DFT results

Compound & Space group & Case & Functional & Remark & Calculated direct gap E$_g$,dir [eV] \\
\hline
F$_6$NO$_2$V & Cmmm, orthorhombic & under 4 GPa & rVV10 & doubtful: it relaxed to a cell whose proportions differ from the given one's by over 8% & 2.998 \\
Zn6S5Te & Cm & -1% uniaxial strain along [010] & r2SCAN+D4 & - & 1.295 \\
InGaB2N4 & I-42m & +1.6% biaxial strain in the (110) plane & DFT-HSE06 & - & 2.974 \\
Fr4BiAsSb4 & Fmm2 & - & TPSSh & - & 0.849 \\
Cd2MgHg2ZnS6 & Cm & - & DFT-HSE06 & - & 1.851 \\
In2GaN3 & Cmc21 & - & HSEsol & - & 1.159 \\
K3Cu3As2 & R-3m & - & B3LYP & - & 2.636 \\
As$_4$BeMgSn$_2$ & I-4, tetragonal & - & DFT-HSE06 & - & 1.236 \\